DFT results

Within DD-PBE0 on HSE06 geometries, the Hf_Al-Hᵢ associate in wurtzite aluminum nitride (charge +1, spin 1/2, about Cs symmetry, nucleus: N with 4 Al at 1.90 to 1.92 Å and 1 H at 2.05 Å, 2.05 Å from the atom with the most spin, mean of 2 alike) (remark: this charge is never the stable one) is found to have an a_iso(¹⁴N) of 13.2 MHz, a ¹⁴N anisotropic hyperfine constant b (A∥ = a + 2b) of 4.52 MHz, a CQ(¹⁴N) of 0.38 MHz and a N↑ − N↓ in the atom's Voronoi cell of 0.082 electrons.
Within r2SCAN on HSE06 geometries, Be on B's site next to Be on B's site in BN [F-43m] (charge -1, spin 1/2, about C2v symmetry, nucleus: N with 3 B at 1.53 to 1.55 Å and 1 Be at 1.68 Å, 2.6 Å from the atom with the most spin, mean of 2 alike) (remark: in a test radical the isotropic part was over 25% off the all-electron value) is found to have an a_iso(¹⁴N) of 10.1 MHz and a ¹⁴N anisotropic hyperfine constant b (A∥ = a + 2b) of 6.18 MHz.